Simulation summary

Ba2GeSe5 [P21/c] was studied in r²SCAN+rVV10 shifted to the HSE06 gap, where its zero-frequency electronic refractive index equals 2.53, its ε$_{inf}$ equals 6.41, its real part of the complex refractive index at 589 nm equals 2.84, its zero-frequency electronic birefringence Δn(0) equals 0.178, its double refraction for 589 nm light equals 0.307 and its photon energy at which the direct absorption coefficient reaches 1 μm⁻¹ equals 2.29 eV.

Within r²SCAN+rVV10 shifted to the HSE06 gap, C$_{8}$H$_{11}$N$_{3}$O$_{3}$S [P-1] is found to have a zero-frequency electronic refractive index of 1.69, an ε$_{inf}$ of 2.86, a real part of the complex refractive index at 589 nm of 1.72, a zero-frequency electronic birefringence Δn(0) of 0.213, a double refraction for 589 nm light of 0.235 and a constringence of 29.